Relaxed structures from a DFT study of Ru on Te's site in free-standing monolayer 2H-MoTe2

They can include metastable forms and reference structures, such as a clean host or a free molecule. Learned potentials proposed many of the starting structures, and made any amorphous part.

A slab (Mo36RuTe71, charge -2, net moment 6 μB), relaxed in r2SCAN+rVV10:
108
Lattice="21.2375 0 0 -10.6187 18.3922 0 0 0 20" pbc="T T F"
Te 3.691 1.995 8.086
Te 17.607 1.984 8.111
Te 8.74 17.296 8.095
Te 1.744 5.167 8.217
Te -0.009 8.281 8.191
Te 7.038 14.264 8.244
Te -8.835 17.4 8.227
Te 0.045 2.039 8.318
Te 7.144 2.029 8.25
Te 10.634 2.034 8.276
Te 14.13 2.03 8.251
Te -1.722 5.089 8.268
Te 5.311 5.104 8.272
Te 8.867 5.111 8.271
Te 12.403 5.109 8.28
Te 15.953 5.087 8.283
Te -3.526 8.162 8.292
Te 3.528 8.196 8.262
Te 7.077 8.178 8.28
Te 10.631 8.178 8.292
Te 14.176 8.169 8.298
Te -5.314 11.239 8.3
Te 5.295 11.234 8.274
Te 8.85 11.239 8.276
Te 12.392 11.246 8.293
Te -1.787 11.256 8.288
Te 1.76 11.26 8.277
Te -7.083 14.31 8.274
Te -3.541 14.301 8.282
Te -0.014 14.303 8.278
Te 3.507 14.29 8.255
Te 10.61 14.328 8.288
Te -5.273 17.35 8.267
Te 5.259 17.336 8.258
Te -1.755 17.355 8.266
Te 1.747 17.352 8.259
Mo 19.287 2.935 9.95
Mo 2.092 3.073 9.926
Mo 10.437 18.218 9.928
Mo 3.6 0.068 10.018
Mo 5.354 3.013 10.024
Mo 15.929 2.997 10.032
Mo 3.528 6.158 10.036
Mo 0.007 6.335 10.024
Mo 5.277 15.284 10.045
Mo 8.767 15.347 10.023
Mo -8.833 15.37 10.049
Mo 3.499 18.383 10.048
Mo 7.071 18.378 9.992
Mo 8.875 3.065 10.064
Mo 12.396 3.059 10.067
Mo -3.513 6.107 10.062
Mo 7.094 6.126 10.057
Mo 10.63 6.126 10.074
Mo 14.173 6.111 10.075
Mo -5.292 9.192 10.088
Mo -1.75 9.211 10.073
Mo 1.746 9.218 10.061
Mo 5.294 9.2 10.066
Mo 8.848 9.201 10.073
Mo 12.401 9.199 10.085
Mo 7.068 12.25 10.064
Mo -7.083 12.279 10.086
Mo -3.547 12.273 10.086
Mo -0.01 12.273 10.076
Mo 3.53 12.272 10.068
Mo 10.608 12.267 10.069
Mo -5.31 15.316 10.071
Mo -1.772 15.328 10.076
Mo 1.76 15.321 10.066
Mo -3.503 18.385 10.058
Mo 0.002 18.375 10.067
Ru 0.191 2.092 11.112
Te 7.104 2.038 11.85
Te 14.166 2.024 11.85
Te -1.66 4.979 11.76
Te 1.711 5.061 11.772
Te 5.293 5.088 11.807
Te 15.969 5.054 11.836
Te 7.057 14.301 11.846
Te 10.591 14.362 11.812
Te -5.31 17.382 11.833
Te 5.304 17.359 11.8
Te -8.92 17.517 11.769
Te 3.596 2.034 11.879
Te 10.631 2.035 11.858
Te 17.704 1.973 11.859
Te 8.852 5.107 11.861
Te 12.403 5.099 11.867
Te -3.508 8.136 11.862
Te 0.002 8.233 11.914
Te 3.519 8.163 11.851
Te 7.069 8.166 11.853
Te 10.621 8.174 11.865
Te 14.176 8.158 11.871
Te -5.314 11.242 11.877
Te -1.778 11.247 11.871
Te 1.767 11.248 11.862
Te 5.298 11.236 11.86
Te 8.844 11.247 11.864
Te 12.38 11.256 11.87
Te -7.105 14.345 11.868
Te -3.547 14.315 11.875
Te -0.005 14.309 11.869
Te 3.526 14.303 11.865
Te -1.765 17.368 11.87
Te 1.766 17.361 11.863
Te 8.794 17.387 11.852

A slab (Mo36RuTe71, charge -2), relaxed in HSE06:
108
Lattice="21.0747 0 0 -10.5374 18.2512 0 0 0 20" pbc="T T F"
Te -1.779 5.239 8.073
Te -8.644 17.133 8.07
Te -0.072 1.988 8.188
Te 3.454 2.025 8.273
Te 7.002 2.031 8.329
Te 14.043 2.023 8.342
Te 17.527 2.01 8.266
Te 1.725 5.02 8.274
Te 12.276 5.061 8.334
Te 15.812 5.065 8.327
Te 0.014 8.148 8.303
Te 3.504 8.09 8.329
Te 10.518 8.101 8.348
Te 14.041 8.114 8.303
Te -3.518 8.19 8.254
Te 8.765 11.143 8.334
Te 12.291 11.145 8.303
Te -5.251 11.164 8.307
Te -1.731 11.189 8.293
Te 1.773 11.168 8.328
Te -6.959 14.151 8.253
Te -3.468 14.199 8.293
Te 0.026 14.21 8.341
Te 7.017 14.193 8.342
Te 10.536 14.204 8.327
Te -5.229 17.231 8.302
Te -1.735 17.245 8.328
Te 8.747 17.218 8.267
Te 10.526 2.031 8.367
Te 5.229 5.047 8.354
Te 8.754 5.062 8.351
Te 7.004 8.092 8.351
Te 5.266 11.142 8.367
Te 3.521 14.2 8.354
Te 1.765 17.243 8.354
Te 5.264 17.235 8.358
Mo -1.804 3.272 9.898
Mo -10.361 18.097 9.896
Mo 1.629 2.966 10.017
Mo -0.049 6.062 10.02
Mo -3.458 6.175 10.02
Mo -8.674 15.21 10.019
Mo -7.067 18.22 10.019
Mo 7.042 0.006 10.105
Mo 14.046 0.002 10.143
Mo 5.208 2.994 10.103
Mo 8.743 3.041 10.137
Mo 12.3 3.048 10.134
Mo 15.828 3.016 10.094
Mo 3.442 6.056 10.104
Mo 6.998 6.068 10.137
Mo 10.522 6.069 10.13
Mo 14.036 6.101 10.093
Mo -5.266 9.132 10.081
Mo 1.77 9.137 10.105
Mo 5.249 9.093 10.137
Mo 8.76 9.121 10.13
Mo 12.301 9.13 10.102
Mo -1.771 9.169 10.068
Mo 10.546 12.148 10.093
Mo -7.018 12.167 10.08
Mo -3.482 12.185 10.089
Mo 0.009 12.171 10.112
Mo 3.504 12.173 10.137
Mo 7.034 12.171 10.134
Mo -5.238 15.175 10.068
Mo -1.749 15.215 10.112
Mo 1.768 15.216 10.14
Mo 5.268 15.206 10.143
Mo 8.771 15.243 10.094
Mo 0 18.241 10.137
Mo 7.01 18.244 10.139
Ru -0.801 1.561 11.095
Te 3.337 1.975 11.834
Te 1.623 4.942 11.833
Te -1.754 5.091 11.837
Te 15.863 5.1 11.815
Te -0.019 8.083 11.825
Te 10.592 14.231 11.815
Te -8.762 17.229 11.835
Te -5.303 17.234 11.825
Te 6.964 2.014 11.907
Te 10.527 2.033 11.909
Te 14.083 2.046 11.913
Te 17.658 2.067 11.897
Te 5.194 5.026 11.887
Te 8.757 5.063 11.923
Te 12.308 5.081 11.907
Te -3.5 8.133 11.862
Te 3.471 8.066 11.907
Te 7.007 8.095 11.923
Te 10.541 8.114 11.896
Te 14.062 8.118 11.881
Te 1.749 11.144 11.91
Te 5.268 11.143 11.909
Te -5.257 11.16 11.86
Te -1.752 11.158 11.886
Te 8.799 11.161 11.907
Te 12.306 11.162 11.881
Te -7.001 14.195 11.862
Te -3.507 14.197 11.886
Te 0 14.195 11.903
Te 3.519 14.195 11.93
Te 7.058 14.217 11.912
Te -1.768 17.235 11.91
Te 1.759 17.243 11.929
Te 5.274 17.241 11.927
Te 8.861 17.303 11.899

A slab (Mo36RuTe71, charge -2, net moment 2 μB), relaxed in HSE06:
108
Lattice="21.0747 0 0 -10.5374 18.2512 0 0 0 20" pbc="T T F"
Te 3.698 1.969 8.062
Te 17.377 1.969 8.062
Te 0 2.111 8.186
Te 7.097 2.003 8.251
Te 10.537 2.008 8.269
Te 13.977 2.002 8.251
Te -1.763 5.061 8.305
Te 1.763 5.061 8.305
Te 5.282 5.08 8.281
Te 8.793 5.085 8.28
Te 12.281 5.085 8.28
Te 15.793 5.08 8.281
Te -3.51 8.103 8.331
Te 0 8.084 8.341
Te 3.51 8.103 8.331
Te 7.028 8.14 8.314
Te 10.537 8.15 8.312
Te 14.046 8.14 8.313
Te -1.755 11.123 8.336
Te 1.755 11.123 8.337
Te -5.275 11.162 8.333
Te 5.274 11.162 8.333
Te 8.788 11.198 8.327
Te 12.287 11.198 8.327
Te -7.037 14.225 8.31
Te -3.502 14.165 8.306
Te 0 14.151 8.312
Te 3.502 14.165 8.306
Te 7.037 14.225 8.31
Te 10.537 14.268 8.325
Te -5.216 17.2 8.262
Te -1.731 17.193 8.27
Te 1.731 17.193 8.27
Te 5.216 17.2 8.262
Te -8.786 17.32 8.283
Te 8.785 17.32 8.282
Mo 2.016 2.893 9.921
Mo 19.058 2.893 9.921
Mo 3.609 0.065 10.008
Mo 17.466 0.065 10.008
Mo -0.001 0.175 10.012
Mo 5.326 3.005 10.009
Mo 15.749 3.005 10.009
Mo -3.463 18.225 10.047
Mo 3.463 18.225 10.047
Mo 8.808 3.042 10.056
Mo 12.266 3.041 10.056
Mo 3.53 6.054 10.08
Mo 7.045 6.088 10.07
Mo 10.537 6.1 10.075
Mo 14.03 6.088 10.07
Mo 17.544 6.054 10.08
Mo -5.271 9.127 10.11
Mo -1.752 9.106 10.129
Mo 1.752 9.106 10.129
Mo 5.27 9.127 10.11
Mo 8.784 9.156 10.102
Mo 12.291 9.156 10.102
Mo 0 12.142 10.117
Mo -7.03 12.203 10.11
Mo -3.507 12.159 10.112
Mo 3.506 12.159 10.112
Mo 7.029 12.203 10.11
Mo 10.537 12.225 10.11
Mo -5.252 15.2 10.081
Mo -1.747 15.19 10.087
Mo 1.747 15.19 10.087
Mo 5.251 15.2 10.081
Mo -8.771 15.287 10.086
Mo 8.77 15.287 10.086
Mo 0 18.225 10.063
Mo 0 6.098 10.151
Ru -0.001 3.007 11.089
Te 3.599 2.003 11.85
Te 7.054 2.012 11.825
Te 10.537 2.013 11.847
Te 14.02 2.012 11.824
Te 17.475 2.003 11.849
Te 5.297 5.021 11.829
Te 15.778 5.02 11.828
Te -5.246 17.252 11.828
Te 5.246 17.253 11.828
Te -8.793 17.428 11.804
Te 8.793 17.428 11.805
Te -1.775 4.953 11.889
Te 1.775 4.953 11.888
Te 8.791 5.065 11.853
Te 12.284 5.065 11.853
Te -3.52 8.065 11.888
Te 0 8.101 11.938
Te 3.52 8.065 11.888
Te 7.034 8.106 11.877
Te 10.537 8.124 11.875
Te 14.04 8.106 11.877
Te -1.761 11.137 11.906
Te 1.761 11.137 11.906
Te -5.278 11.162 11.891
Te 5.278 11.162 11.891
Te 8.787 11.193 11.891
Te 12.287 11.193 11.891
Te -3.509 14.197 11.882
Te 0 14.184 11.883
Te 3.509 14.197 11.882
Te -7.036 14.259 11.879
Te 7.036 14.259 11.879
Te 10.537 14.299 11.872
Te -1.744 17.225 11.861
Te 1.744 17.225 11.861

A slab (Mo36RuTe71, charge -2), relaxed in HSE06:
108
Lattice="21.0747 0 0 -10.5374 18.2512 0 0 0 20" pbc="T T F"
Te 3.694 1.962 8.062
Te 17.381 1.962 8.062
Te 7.1 1.997 8.245
Te 13.975 1.997 8.245
Te 0 2.113 8.221
Te 10.537 2.004 8.275
Te -1.759 5.086 8.296
Te 1.759 5.085 8.296
Te 5.274 5.074 8.293
Te 8.792 5.08 8.28
Te 12.283 5.08 8.28
Te 15.8 5.074 8.293
Te -3.509 8.111 8.33
Te 0 8.096 8.347
Te 3.509 8.111 8.33
Te 7.026 8.135 8.312
Te 10.537 8.142 8.315
Te 14.048 8.135 8.312
Te -1.754 11.129 8.338
Te 1.754 11.129 8.338
Te -5.274 11.161 8.337
Te 5.274 11.161 8.337
Te 8.787 11.189 8.325
Te 12.288 11.189 8.325
Te -7.035 14.217 8.307
Te -3.503 14.166 8.307
Te 0 14.155 8.317
Te 3.503 14.166 8.307
Te 7.035 14.217 8.307
Te 10.537 14.256 8.328
Te -5.225 17.2 8.275
Te -1.733 17.192 8.272
Te 1.733 17.192 8.272
Te 5.225 17.2 8.275
Te -8.785 17.3 8.264
Te 8.785 17.3 8.264
Mo 2.026 2.927 9.916
Mo 19.048 2.927 9.916
Mo 0 0.136 9.997
Mo 3.574 0.056 10.01
Mo 17.501 0.056 10.01
Mo 5.329 2.98 10.009
Mo 15.746 2.98 10.009
Mo -3.462 18.231 10.049
Mo 3.462 18.231 10.049
Mo 8.802 3.038 10.057
Mo 12.273 3.038 10.057
Mo 3.516 6.066 10.082
Mo 7.048 6.086 10.07
Mo 10.537 6.09 10.075
Mo 14.027 6.086 10.07
Mo 17.559 6.067 10.082
Mo -1.753 9.116 10.132
Mo 1.753 9.116 10.132
Mo 5.272 9.124 10.112
Mo 15.803 9.124 10.112
Mo 8.78 9.151 10.102
Mo 12.294 9.151 10.102
Mo 0 12.147 10.121
Mo -7.035 12.2 10.11
Mo -3.505 12.164 10.115
Mo 3.505 12.164 10.115
Mo 7.035 12.2 10.11
Mo 10.537 12.211 10.109
Mo -5.255 15.191 10.083
Mo -1.752 15.192 10.09
Mo 1.752 15.192 10.09
Mo 5.255 15.191 10.083
Mo -8.765 15.284 10.083
Mo 8.765 15.284 10.083
Mo 0 18.22 10.066
Mo 0 6.108 10.156
Ru 0 3.052 11.067
Te 3.589 2.003 11.846
Te 7.054 2.009 11.833
Te 10.537 2.012 11.845
Te 14.02 2.009 11.833
Te 17.486 2.003 11.846
Te 5.29 5.014 11.817
Te 15.785 5.014 11.817
Te -5.257 17.253 11.82
Te 5.257 17.253 11.82
Te -8.804 17.413 11.809
Te 8.804 17.413 11.809
Te -1.773 4.973 11.889
Te 1.772 4.973 11.889
Te 8.789 5.061 11.855
Te 12.286 5.061 11.855
Te -3.52 8.072 11.893
Te 0 8.112 11.938
Te 3.52 8.072 11.892
Te 7.033 8.1 11.879
Te 10.537 8.117 11.872
Te 14.042 8.1 11.879
Te -1.761 11.143 11.911
Te 1.761 11.143 11.911
Te -5.279 11.161 11.89
Te 5.279 11.161 11.89
Te 8.788 11.185 11.893
Te 12.287 11.185 11.893
Te -3.511 14.198 11.887
Te 0 14.188 11.885
Te 3.511 14.198 11.887
Te -7.038 14.252 11.881
Te 7.038 14.252 11.881
Te 10.537 14.289 11.864
Te -1.747 17.226 11.865
Te 1.747 17.226 11.865

A slab (Mo36RuTe71, charge +2, net moment 2 μB), relaxed in HSE06:
108
Lattice="21.0747 0 0 -10.5374 18.2512 0 0 0 20" pbc="T T F"
Te 17.533 2.026 8.14
Te -1.77 5.092 8.141
Te 3.544 2.028 8.15
Te 7.041 2.029 8.243
Te 1.77 5.095 8.161
Te 3.523 8.125 8.244
Te -7.019 14.18 8.244
Te 7.018 14.179 8.244
Te -8.767 17.208 8.15
Te 8.766 17.212 8.162
Te -0.005 2.03 8.326
Te 10.535 2.028 8.274
Te 14.042 2.035 8.267
Te 5.26 5.067 8.288
Te 8.784 5.075 8.261
Te 12.284 5.077 8.258
Te 15.804 5.07 8.261
Te -3.523 8.112 8.267
Te 0.006 8.099 8.292
Te 7.026 8.114 8.258
Te 10.528 8.116 8.269
Te 14.038 8.115 8.259
Te 8.779 11.15 8.258
Te 12.29 11.147 8.262
Te -5.271 11.154 8.274
Te -1.756 11.153 8.254
Te 1.757 11.154 8.26
Te 5.268 11.153 8.282
Te -3.509 14.189 8.259
Te 0.001 14.194 8.282
Te 3.511 14.193 8.26
Te 10.534 14.202 8.288
Te -5.28 17.243 8.294
Te -1.75 17.236 8.259
Te 1.756 17.235 8.254
Te 5.281 17.237 8.292
Mo 7.045 0.025 10.047
Mo 3.412 0.056 10.01
Mo 17.647 0.069 10.017
Mo 5.249 2.985 10.031
Mo 15.864 3.025 10.033
Mo 1.888 3.11 9.963
Mo 19.157 3.132 9.961
Mo -3.47 6.04 10.033
Mo -0.018 5.974 10.016
Mo 3.451 6.099 10.033
Mo -5.281 15.178 10.047
Mo -8.743 15.253 10.032
Mo 8.737 15.254 10.034
Mo 10.544 18.102 9.964
Mo 14.036 0.009 10.05
Mo 8.767 3.049 10.054
Mo 12.293 3.059 10.055
Mo 7.036 6.094 10.051
Mo 10.539 6.088 10.057
Mo 14.05 6.083 10.05
Mo -1.771 9.13 10.05
Mo 1.789 9.124 10.05
Mo 5.268 9.106 10.056
Mo 8.77 9.131 10.058
Mo 12.29 9.12 10.058
Mo 15.791 9.116 10.056
Mo -0.003 12.147 10.057
Mo -3.501 12.162 10.057
Mo 3.499 12.174 10.058
Mo 7.041 12.176 10.057
Mo 10.533 12.151 10.052
Mo 14.036 12.174 10.055
Mo -1.77 15.216 10.056
Mo 1.772 15.221 10.057
Mo 5.285 15.18 10.051
Mo 0.009 18.242 10.056
Ru -0.023 2.041 11.251
Te 3.472 2.026 11.844
Te 7.014 2.03 11.848
Te 10.534 2.029 11.838
Te 14.068 2.037 11.829
Te 1.734 5.03 11.841
Te 5.247 5.057 11.792
Te 8.777 5.074 11.849
Te 15.816 5.063 11.82
Te -3.512 8.089 11.829
Te 0.006 8.067 11.791
Te 10.528 8.116 11.848
Te -5.273 11.154 11.839
Te 5.269 11.152 11.834
Te 12.288 11.153 11.849
Te -7.033 14.202 11.848
Te -3.518 14.195 11.848
Te 0 14.194 11.833
Te 10.537 14.218 11.793
Te -1.759 17.241 11.848
Te -8.8 17.272 11.845
Te -5.309 17.26 11.779
Te 5.309 17.253 11.791
Te 8.804 17.276 11.841
Te 17.609 2.03 11.86
Te -1.735 5.025 11.859
Te 12.29 5.076 11.852
Te 3.512 8.101 11.853
Te 7.023 8.108 11.854
Te 14.042 8.109 11.852
Te -1.756 11.145 11.856
Te 1.756 11.145 11.852
Te 8.782 11.155 11.854
Te 3.518 14.198 11.852
Te 7.033 14.2 11.853
Te 1.763 17.24 11.856

A slab (Mo36RuTe71, charge +1, net moment 1 μB), relaxed in HSE06:
108
Lattice="21.0747 0 0 -10.5374 18.2512 0 0 0 20" pbc="T T F"
Te -1.792 5.225 8.07
Te -8.664 17.128 8.069
Te 17.523 2.028 8.249
Te 8.761 17.203 8.249
Te -0.082 1.98 8.282
Te 3.443 2.019 8.292
Te 7 2.033 8.319
Te 10.522 2.037 8.338
Te 14.051 2.05 8.339
Te 1.714 5.013 8.292
Te 5.22 5.042 8.346
Te 8.745 5.06 8.336
Te 12.263 5.067 8.32
Te 15.783 5.092 8.274
Te 0.015 8.139 8.298
Te 3.504 8.087 8.32
Te 6.998 8.086 8.336
Te 10.505 8.093 8.318
Te 14.025 8.117 8.291
Te -3.528 8.169 8.27
Te 5.269 11.136 8.338
Te 8.763 11.128 8.32
Te 12.286 11.129 8.291
Te -5.256 11.161 8.283
Te -1.733 11.184 8.289
Te 1.78 11.169 8.322
Te -6.983 14.153 8.27
Te -3.474 14.201 8.288
Te 0.035 14.215 8.324
Te 3.545 14.21 8.344
Te 7.045 14.186 8.339
Te 10.545 14.164 8.273
Te -5.237 17.236 8.298
Te -1.731 17.25 8.322
Te 1.785 17.258 8.344
Te 5.291 17.25 8.322
Mo -1.848 3.317 9.914
Mo -10.344 18.033 9.913
Mo -0.08 6.05 10.032
Mo -3.5 6.103 10.024
Mo -8.759 15.21 10.024
Mo -7.095 18.199 10.032
Mo 7.035 0.011 10.1
Mo 10.552 0.012 10.124
Mo 14.102 0.016 10.127
Mo 17.581 0.011 10.115
Mo 1.643 2.977 10.061
Mo 5.205 2.99 10.106
Mo 8.749 3.037 10.125
Mo 12.286 3.052 10.12
Mo 15.849 3.096 10.08
Mo 3.435 6.054 10.106
Mo 6.988 6.063 10.128
Mo 10.513 6.077 10.116
Mo 14.042 6.094 10.083
Mo 1.77 9.129 10.1
Mo 5.249 9.1 10.125
Mo 8.763 9.108 10.116
Mo 12.273 9.114 10.09
Mo 15.789 9.139 10.072
Mo -1.761 9.152 10.066
Mo 14.053 12.146 10.072
Mo -3.498 12.176 10.08
Mo 0.014 12.178 10.102
Mo 3.531 12.174 10.124
Mo 7.03 12.156 10.12
Mo 10.543 12.156 10.083
Mo -5.248 15.191 10.066
Mo -1.74 15.216 10.102
Mo 1.785 15.226 10.125
Mo 5.309 15.247 10.127
Mo 8.85 15.22 10.079
Ru -0.71 1.616 11.12
Te -3.517 8.122 11.839
Te -0.017 8.091 11.835
Te -7.018 14.187 11.839
Te -5.295 17.233 11.835
Te 3.366 1.965 11.854
Te 6.975 2.015 11.906
Te 10.527 2.038 11.911
Te 14.092 2.07 11.885
Te 17.665 2.084 11.88
Te 1.629 4.974 11.854
Te 5.198 5.029 11.89
Te -1.775 5.112 11.875
Te 8.753 5.062 11.913
Te 12.292 5.085 11.896
Te 15.829 5.122 11.852
Te 3.477 8.075 11.906
Te 7.004 8.092 11.913
Te 10.527 8.106 11.899
Te 14.044 8.121 11.872
Te 5.272 11.139 11.911
Te 8.793 11.145 11.896
Te 12.299 11.144 11.872
Te -5.262 11.158 11.865
Te -1.753 11.159 11.876
Te 1.759 11.153 11.896
Te -3.506 14.196 11.876
Te 0.013 14.203 11.896
Te 3.545 14.208 11.909
Te 7.083 14.212 11.885
Te 10.594 14.189 11.852
Te -8.754 17.2 11.876
Te -1.755 17.24 11.896
Te 1.784 17.259 11.909
Te 5.305 17.259 11.931
Te 8.881 17.299 11.88

A slab (Mo36RuTe71, net moment 2 μB), relaxed in HSE06:
108
Lattice="21.0747 0 0 -10.5374 18.2512 0 0 0 20" pbc="T T F"
Te 0 2.027 8.113
Te 3.519 2.038 8.21
Te 17.552 2.031 8.205
Te -1.762 5.073 8.216
Te 1.769 5.07 8.21
Te -8.78 17.229 8.216
Te 8.78 17.224 8.206
Te 7.027 2.034 8.291
Te 10.538 2.032 8.309
Te 14.05 2.034 8.291
Te 5.273 5.071 8.29
Te 8.785 5.072 8.308
Te 12.295 5.072 8.309
Te 15.808 5.069 8.291
Te -3.516 8.11 8.291
Te 0.003 8.117 8.279
Te 3.519 8.11 8.291
Te 7.03 8.112 8.308
Te 10.54 8.112 8.317
Te 14.05 8.111 8.31
Te -5.271 11.151 8.311
Te -1.758 11.153 8.297
Te 1.759 11.154 8.294
Te 5.274 11.151 8.309
Te 8.784 11.152 8.309
Te 12.294 11.152 8.31
Te -7.027 14.192 8.291
Te -3.513 14.192 8.296
Te -0.001 14.194 8.301
Te 3.511 14.189 8.293
Te 7.03 14.19 8.29
Te 10.539 14.195 8.29
Te -5.262 17.236 8.278
Te -1.753 17.238 8.294
Te 1.751 17.238 8.293
Te 5.254 17.228 8.267
Mo -0.013 0.067 9.944
Mo -1.705 2.995 9.944
Mo 3.485 0.025 10.02
Mo 17.58 0.01 10.011
Mo 1.708 3.014 9.953
Mo 0.009 6.047 10.021
Mo 7.022 0.006 10.073
Mo 14.054 0.002 10.07
Mo 5.239 3.034 10.057
Mo 8.773 3.044 10.092
Mo 12.304 3.043 10.092
Mo 15.84 3.03 10.057
Mo -3.489 6.063 10.058
Mo 3.492 6.061 10.057
Mo 7.024 6.082 10.09
Mo 10.54 6.081 10.101
Mo 14.057 6.079 10.092
Mo -5.263 9.116 10.094
Mo -1.756 9.115 10.074
Mo 1.76 9.119 10.074
Mo 5.268 9.116 10.092
Mo 8.781 9.127 10.101
Mo 12.298 9.127 10.102
Mo -7.029 12.176 10.093
Mo -3.51 12.168 10.089
Mo 0.001 12.16 10.084
Mo 3.511 12.167 10.087
Mo 7.032 12.174 10.092
Mo 10.538 12.174 10.092
Mo -8.786 15.239 10.057
Mo -5.277 15.213 10.074
Mo -1.761 15.213 10.084
Mo 1.761 15.211 10.082
Mo 5.274 15.211 10.069
Mo 8.788 15.242 10.057
Mo 0 18.249 10.087
Ru -0.039 2.004 11.72
Te 3.405 2.031 11.81
Te 17.675 2.01 11.801
Te -1.694 4.971 11.797
Te 1.707 4.975 11.81
Te 0.004 8.066 11.835
Te -8.834 17.339 11.797
Te -5.305 17.262 11.834
Te 5.3 17.255 11.832
Te 8.823 17.341 11.8
Te 6.99 2.03 11.861
Te 10.538 2.027 11.873
Te 14.087 2.027 11.858
Te 5.245 5.055 11.853
Te 8.775 5.066 11.883
Te 12.304 5.065 11.884
Te 15.837 5.051 11.855
Te -3.494 8.079 11.863
Te 3.498 8.08 11.861
Te 7.02 8.106 11.883
Te 10.539 8.112 11.887
Te 14.059 8.105 11.884
Te -1.754 11.14 11.869
Te 1.756 11.141 11.87
Te -5.267 11.154 11.875
Te 5.269 11.153 11.873
Te 8.783 11.164 11.884
Te 12.294 11.164 11.884
Te -7.043 14.227 11.863
Te -3.522 14.203 11.869
Te 0 14.195 11.866
Te 3.522 14.201 11.867
Te 7.043 14.227 11.858
Te 10.538 14.23 11.854
Te -1.766 17.242 11.869
Te 1.767 17.241 11.867

A slab (Mo36RuTe71, charge -1, net moment 1 μB), relaxed in HSE06:
108
Lattice="21.0747 0 0 -10.5374 18.2512 0 0 0 20" pbc="T T F"
Te 3.665 1.973 8.078
Te 17.409 1.973 8.078
Te 7.089 2.004 8.25
Te 13.986 2.004 8.25
Te 0 2.117 8.196
Te 10.537 2.011 8.282
Te -1.764 5.095 8.265
Te 1.764 5.095 8.265
Te 5.276 5.077 8.294
Te 8.791 5.082 8.287
Te 12.284 5.082 8.287
Te 15.799 5.077 8.294
Te -3.516 8.11 8.333
Te 0 8.097 8.345
Te 3.516 8.11 8.334
Te 7.03 8.136 8.318
Te 10.537 8.143 8.324
Te 14.045 8.136 8.318
Te -1.758 11.133 8.341
Te 1.758 11.133 8.341
Te -5.279 11.163 8.346
Te 5.279 11.163 8.346
Te 8.789 11.188 8.335
Te 12.286 11.188 8.335
Te -7.043 14.219 8.318
Te -3.51 14.172 8.314
Te 0 14.161 8.324
Te 3.51 14.172 8.314
Te 7.043 14.219 8.318
Te 10.537 14.248 8.339
Te -5.246 17.208 8.286
Te -1.74 17.2 8.281
Te 1.74 17.2 8.281
Te 5.246 17.208 8.286
Te -8.816 17.302 8.278
Te 8.816 17.302 8.278
Mo 1.978 2.962 9.911
Mo 19.096 2.962 9.911
Mo 3.527 0.054 10.015
Mo 17.548 0.054 10.016
Mo 0 0.174 10.03
Mo 5.314 2.991 10.013
Mo 15.761 2.991 10.013
Mo 8.794 3.041 10.064
Mo 12.28 3.041 10.064
Mo 0 6.079 10.132
Mo 3.506 6.055 10.083
Mo 7.043 6.088 10.078
Mo 10.537 6.09 10.085
Mo 14.032 6.088 10.078
Mo 17.569 6.055 10.083
Mo -1.758 9.111 10.131
Mo 1.758 9.111 10.131
Mo 5.274 9.121 10.119
Mo 8.78 9.15 10.113
Mo 12.294 9.15 10.113
Mo 15.8 9.121 10.119
Mo 0 12.145 10.124
Mo -7.04 12.201 10.121
Mo -3.508 12.165 10.121
Mo 3.508 12.165 10.121
Mo 7.04 12.201 10.121
Mo 10.537 12.207 10.123
Mo -5.266 15.197 10.092
Mo -1.757 15.197 10.096
Mo 1.757 15.197 10.096
Mo 5.266 15.197 10.092
Mo -8.776 15.289 10.097
Mo 8.776 15.289 10.097
Mo -3.478 18.242 10.056
Mo 0 18.227 10.072
Mo 3.478 18.242 10.056
Ru 0 2.911 11.152
Te 3.556 2.014 11.835
Te 7.041 2.016 11.841
Te 14.034 2.016 11.841
Te 17.519 2.014 11.835
Te 5.285 5.018 11.826
Te 15.79 5.018 11.826
Te -5.278 17.264 11.823
Te 5.278 17.264 11.823
Te -8.816 17.414 11.832
Te 8.816 17.414 11.832
Te 10.537 2.017 11.851
Te -1.759 4.963 11.899
Te 1.759 4.962 11.899
Te 8.786 5.062 11.864
Te 12.288 5.062 11.864
Te -3.519 8.067 11.895
Te 0 8.094 11.922
Te 3.519 8.066 11.895
Te 7.033 8.1 11.891
Te 10.537 8.115 11.884
Te 14.042 8.1 11.891
Te -1.761 11.14 11.914
Te 1.761 11.14 11.914
Te -5.28 11.161 11.898
Te 5.28 11.161 11.898
Te 8.787 11.181 11.907
Te 12.288 11.181 11.907
Te -3.515 14.203 11.894
Te 0 14.191 11.888
Te 3.515 14.203 11.894
Te -7.042 14.254 11.894
Te 7.042 14.254 11.894
Te 10.537 14.28 11.883
Te -1.754 17.233 11.868
Te 1.754 17.233 11.868
